Crystal	Symmetry	Case	Functional	Remark	Result
Ca3La2N4	P-1	-	r²SCAN	-	average volume per atom 19.4 Å³ per atom
Ba5GeN2	Pmmn	no spin	r²SCAN	-	average volume per atom 33.0 Å³ per atom
CrSi3	C2/m	-	r²SCAN	the magnetic order is undecided	maximum local magnetic moment 0.56 Bohr magnetons; magnetization 0.01 T; magnitude of the spin polarization at the Fermi level 50 %; min(E_non-FM) − E_FM 0.0 meV per magnetic atom
Pd5Ge	C2/m	-	the RPA on the bulk modulus (on r2SCAN's orbitals)	-	RPA bulk modulus 183 GPa
CdZn3As2I2	C2	-	HSE06	-	computed band gap 1.92 eV
MoInO3	P4/nmm	-	r²SCAN	-	average volume per atom 15.5 Å³ per atom
PtRh4Co3	R-3m	-	r²SCAN	-	ρ_calc 12.36 g/cm³; cohesive energy 5.20 eV per atom; DOS(E_F) 1.051 per eV per atom
MoTiNiO6	P2/c	-	r2SCAN+U	-	E_form -2.26 eV per atom
BiRu2O7	I212121	(110) surface	r²SCAN	-	surface formation energy 0.22 J/m²
Mn2HfMg	P1	-	r²SCAN	-	formation energy with respect to competing phases 37 meV/atom; cohesive energy 3.74 eV per atom; DOS(E_F) 0.53 per eV per atom
Mn3IrCu4	R-3m	-	r²SCAN	-	average volume per atom 12.9 Å³ per atom
ZnWO3	C2/m	-	r2SCAN+U	-	bulk modulus 159 GPa
Ba2Cs2OTe2	I4/mmm	-	derived from G0W0@HSE06	-	ΔE_g (G₀W₀ − HSE06) 1.12 eV
RhLiK2H6	Fm-3m	-	r²SCAN	-	E_form -0.41 eV per atom
Ta2SiO7	Cmmm	-	r2SCAN+rVV10	-	ρ_calc 7.31 g/cm³; formation energy with respect to competing phases 197 meV/atom; cohesive energy 7.06 eV per atom
Bi4SnCa4	P-43n	-	r²SCAN	-	average volume per atom 34.4 Å³ per atom